First-principles data

* atomic Cl adsorbed on bare wurtzite ZnO(10-10), θ = 0.75 nm⁻²: RPBE-D3//r2SCAN+rVV10 (remark: not checked against measurements; a self-trapped state could be lower; the gap nearly closes, so it's sensitive to the cell and method) energy of adsorption, negative when adsorption is favorable -2.08 eV, adsorption energy with respect to 1/2 Cl₂(g) -0.78 eV
* EtSH adsorbed on Si(100)-(2×1), with one OH and one H on each dimer, and every OH on the same side of the row, molecular adsorption, coverage 0.85 nm⁻²: HSE06-D3//r2SCAN+rVV10 (remark: not checked against measurements) energy of adsorption, negative when adsorption is favorable -0.59 eV
* NMe3 adsorbed on Si0.5Ge0.5(100)-(2×1), with one H on each dimer atom, molecular adsorption, coverage 0.82 nm⁻²: ωB97M-V//r2SCAN+rVV10 (remark: not checked against measurements; one random arrangement of the alloy) energy of adsorption, negative when adsorption is favorable -0.35 eV
* Ni(MeCp)2 adsorbed on hydroxylated α-Al2O3(0001), with 15.3 bridging OH per nm², molecular adsorption, coverage 0.73 nm⁻²: ωB97M-V//r2SCAN+rVV10 (remark: not checked against measurements) energy of adsorption, negative when adsorption is favorable -0.88 eV
* acetic acid adsorbed on fluorinated monoclinic ZrO2(-111), with 18.0 F per nm², coverage 0.75 per nm², intact: rev-vdW-DF2//r2SCAN+rVV10 (remark: not checked against measurements; the surface is metastable, as it has a lower form; a bond of the surface opens) energy of adsorption, negative when adsorption is favorable -1.23 eV
* Mo((CH3)3CN)2(N(CH3)2)2 adsorbed on Mo(110) precovered with 9.1 H per nm², slab cell with a surface area of 1.75 nm²: r2SCAN+rVV10//rev-vdW-DF2 (remark: the same calculation in rev-vdW-DF2 missed its lab check on clean surfaces) E_ad (negative = bound) -4.80 eV, ΔΔE_ads vs. clean surface (positive = weaker binding) 0.48 eV
* 1,4-di-tert-butyl-1,4-diazabutadiene adsorbed on α-cristobalite SiO2(101) with 4.9 single silanols per nm², molecular adsorption, coverage 0.61 nm⁻²: RPBE-D3//r2SCAN+rVV10 (remark: the same calculation in r2SCAN+rVV10 missed its lab check) energy of adsorption, negative when adsorption is favorable -1.05 eV
* AlH(CH3)2 adsorbed on Al-terminated RuAl(100) precovered with 22.3 Ru per nm², 1.07 nm² cell: rev-vdW-DF2 (remark: this method missed its lab check on clean surfaces; a bond is so stretched that an adsorbate may be little more than its pieces; the program warned about an electronic state; an adsorbed state may be short-lived; it may split as it lands; the layer is metastable) E_ad (negative = bound) -4.26 eV, ΔΔE_ads vs. clean surface (positive = weaker binding) -2.26 eV
* cyclo[CH(CH₂CH₃)CH₂CH₂CH₂CH₂](ads) on Ir(111): r2SCAN+rVV10//rev-vdW-DF2 (remark: the same calculation in rev-vdW-DF2 missed its lab check) E_ad (negative = bound) -1.11 eV, formation energy with CH₄(g) and H₂(g) as reference states 4.16 eV
* SiMe3(NMe2) adsorbed on bare monoclinic HfO2(-111), molecular adsorption, coverage 0.76 nm⁻²: r2SCAN+rVV10 (remark: not checked against measurements) energy of adsorption, negative when adsorption is favorable -1.42 eV
* bis(1-dimethylamino-2-propoxo)copper adsorbed on bare Cu(111), molecular adsorption, coverage 0.67 nm⁻²: vdW-DF2 (remark: the same calculation in r2SCAN+rVV10 missed its lab check; partly dissociated, with a bond stretched by over 18%) energy of adsorption, negative when adsorption is favorable -1.83 eV
* AlH3(N(CH3)3) adsorbed on Al-terminated θ-CuAl2(001) precovered with 21.9 Cu per nm², slab cell with a surface area of 1.46 nm²: RPBE//rev-vdW-DF2 (remark: the same calculation in rev-vdW-DF2 missed its lab check on clean surfaces; the surface itself rearranges; the layer rearranges into a lower form than its reference; an adsorbed state may be short-lived; it may split as it lands; the layer has a lower arrangement that the search missed; the layer is metastable) E_ad (negative = bound) -1.55 eV, ΔΔE_ads vs. clean surface (positive = weaker binding) -0.51 eV
* acetic acid adsorbed on TiN(111), with a full layer of O in the places of the next N, molecular adsorption, coverage 1.08 nm⁻²: r2SCAN+rVV10 (remark: not checked against measurements; an idealized termination; at best metastable, as a reacted form is lower in r2SCAN+rVV10; a bond of the surface opens) energy of adsorption, negative when adsorption is favorable -0.83 eV
* NH3 adsorbed on bare rutile GeO2(110), coverage 0.93 per nm², intact: HSE06-D3//r2SCAN+rVV10 (remark: depends on the slab's thickness) energy of adsorption, negative when adsorption is favorable -1.92 eV
* aniline adsorbed on GaN(0001), with OH on three in four of the top Ga atoms and H2O on the rest, molecular adsorption, coverage 0.95 nm⁻²: r2SCAN+rVV10 (remark: not checked against measurements; the slab has an unscreened polarization field; the surface is metastable, as it has a lower form; at best metastable, as a reacted form is lower in r2SCAN+rVV10) energy of adsorption, negative when adsorption is favorable -0.74 eV
* Si₃H₈/C54-TiSi₂(131) (Si/Ti-terminated, axis convention a < b < c): RPBE//rev-vdW-DF2 (remark: the same calculation in rev-vdW-DF2 missed its lab check) E_ad (negative = bound) -0.68 eV, formation energy with SiH₄(g) and H₂(g) as reference states -0.48 eV